Crystal	Symmetry	System	Theory	Remark	Result
Ca6AuAg	I4/mmm	(100) surface, 5.2 Å film	HSE06	-	calculated energy gap 0.0 eV
monoclinic Ag<sub>2</sub>Cr<sub>2</sub>SiS<sub>6</sub>	C2/m	iodine substituting for sulfur (3-fold site), 1 in 18	SCAN+rVV10	not the ground state; doubtful: it includes the strain energy of another functional's geometry	ΔE<sub>sub</sub> 0.9 eV
trigonal Ta<sub>4</sub>WC<sub>2</sub>N<sub>3</sub>	P3m1	neutral carbon self-interstitial, 40-atom cell	HSEsol	doubtful: the average over energy may be far from the value at the Fermi level itself, and can even change the other way	DOS within ~0.4 eV of E<sub>F</sub> 0.201 states/eV per atom
SrLi2AlSe4	I222	-	SevenNet-0 (machine-learned potential)	doubtful: it relaxed to a cell whose proportions differ from the given one's by over 8%	cell volume per atom 25 Å^3/atom